NaDyPb2 (P4/mmm) | PBEsol | PBEsol (∂P/∂T)_V at 300 K: 2.68 MPa/K | adiabatic temperature rise per unit pressure at 300 K (PBEsol): 11.1 K/GPa
NaAcBi2Te (P4/nmm), wavelength: 633, thickness: 10 | r²SCAN+rVV10, for the best-conducting or the mean polarisation | Epl of the lowest plasmon mode (best-conducting or average polarization): 13.30 eV
Li6PbSi (R-3m) | r²SCAN | atomic volume: 16.4 A^3/atom
SiTeSe (I212121) | r²SCAN+rVV10 | DOS effective mass of electrons mde: 0.61 m_0 | effective electron mass mn* in the direction of lowest mass: 0.35 m_0 | largest principal value of the conduction-band effective mass tensor: 1.25 m_0 | splitting between the lowest and next conduction bands at the conduction band minimum: 0.59 eV | density of states effective mass of holes mdh: 1.66 m_0 | hole effective mass in the lightest direction: 0.73 m_0
BiSI (P4/nmm) | rev-vdW-DF2 | mass density: 6.17 g/cm³; vs measured: BiSI (Pnma): density 6.87 g/cm³ (298 K, X-ray)
LiNi3O4 (Cmmm) | r²SCAN+U | E_form: -1.36 eV/atom
Rh6BiSbAs3 (P-6m2) | r²SCAN | atomic volume: 16.4 A^3/atom
CdBeGeSe4 (I-4), temperature: 300, carriers: holes, doping: 19 | phonons at Γ and the response to a field (r²SCAN+rVV10) | static dielectric constant used in AMSET: 9.4 | polar phonon effective energy ħω_eff: 25 meV
ZnGeAsP (Pmc21) | r²SCAN | me*: 0.21 m_0
CdZnSb4 (F222) | HSE06 | calculated min. direct gap: 0.60 eV
SrAgO2 (P3112) | r²SCAN | atomic volume: 17.3 A^3/atom
Mn2AlH (I-4m2) | r²SCAN | current spin polarization: 0.0 % | ħω_p (minimum over directions): 1.94 eV | largest principal value of the plasma frequency tensor: 2.39 eV | bulk resistivity times mean free path, ρ0λ: 28.2 10⁻¹⁶ Ω m² | resistivity–mean free path product along the most favorable axis: 23.9 10⁻¹⁶ Ω m² | ρλ along the worst axis: 44.1 10⁻¹⁶ Ω m²